Formula; Space group; Case; Functional; Remark; Result
BaGa9Ir2; P6/mmm, hexagonal; ruthenium incorporated on the iridium sublattice, 1-in-4 replacement; r²SCAN; -; density of states N(E) averaged over approximately E_F ± 0.4 eV 0.188 states/eV per atom
GaIn2N4Sc; Cm, monoclinic; cadmium incorporated on the scandium sublattice, 1-in-4 replacement; HSE; -; "calculated maximum gap around the Fermi energy 1.897 eV; calculated electronic gap between occupied and empty levels 0.000 eV"
AsIn6N5; Cm, monoclinic; neutral missing indium atom (site 1 of 4), pure-element reservoirs, 36-atom supercell; GGA-PBEsol; -; defect formation enthalpy ΔH_f 2.23 eV
CaGa5Sc4; P4/mmm, tetragonal; (1 1 0) slab, 9.5 Å thin film; HSE; -; calculated bandgap energy 0.00 eV
Au4BiIn4Sn3; Pm, monoclinic; -; HSEsol; -; atomic volume 24.3 Å^3/atom
Pt3Sb2; Ibam, orthorhombic; (1 1 0) slab, 11.1 Å thin film; rev-vdW-DF2; -; work function φ 4.66 eV
Bi2O2Se; I4/mmm, tetragonal; beryllium incorporated on the bismuth sublattice, 1-in-10 replacement; HSE; -; "calculated maximum gap around the Fermi energy 1.462 eV; calculated electronic gap between occupied and empty levels 0.000 eV"
Al2BaZn; R-3m, rhombohedral; (11-20) slab, 8.6 Å thin film; AM05; doubtful: it includes the strain energy of another functional's geometry; surface energy σ 0.81 J/m^2
Fe4Nb5Si4; I4/m, tetragonal; neutral niobium-on-iron antisite, calculated in a cell of 26 atoms; HSE; -; density of states N(E) averaged over approximately E_F ± 0.4 eV 0.373 states/eV per atom
GeSiSn2; P-6m2, hexagonal; neutral missing tin atom (next to 3 Ge and 1 Sn), pure-element reservoirs, 32-atom supercell; PET-OMat-S (machine-learned potential); -; defect formation enthalpy ΔH_f 2.13 eV
Mg2ScSn3; Cmmm, orthorhombic; (1 0 0) slab, 9.0 Å thin film; HSE; -; density of states N(E) averaged over approximately E_F ± 0.2 eV 0.440 states/eV per atom
MoFe3Ir12; P4/mmm; -; r²SCAN; "not the ground state; doubtful: it includes the strain energy of another functional's geometry"; E_f -0.14 eV atom⁻¹
Ca3N8Ta3W; R-3m, rhombohedral; chlorine incorporated on the nitrogen sublattice (6-fold site), 1-in-16 replacement; r²SCAN; -; substitution energy 3.45 eV
Ru2As3P; Pm; Pb substituting for P, 1 in 4; GGA-PBEsol; -; substitution energy 2.55 eV
O4SiTi; P-421m, tetragonal; -; SevenNet-0 (machine-learned potential); -; incompressibility 244 GPa
PtV2Te6; -; neutral Pt-on-V antisite in a sheet, 27-atom cell, from the pure elements; PET-OMat-S (machine-learned potential); -; defect formation enthalpy ΔH_f -0.13 eV